DFT results

formula  case  theory  remark  result
clean Ru(0001)  reaction RuO4 → RuO4* (between the inhibitors) at a full inhibitor layer of CF3COOH (bound by CF3COOH → C2O2F3* + ½ H2; 6.3 per nm²), less one molecule per cell,, 1.57 nm² supercell  rev-vdW-DF2//r²SCAN+rVV10  not checked against measurements; the inhibitors move aside, over an unknown barrier  ΔE_rxn (separated reactants → adsorbed products) -3.72 eV
loss of one Br atom from adsorbed BHBr2 to the Mo(321) surface, leaving BHBr* and Br*  -  optB88-vdW//rev-vdW-DF2  not checked against measurements  ΔE of reaction with adsorbates at infinite separation -1.12 eV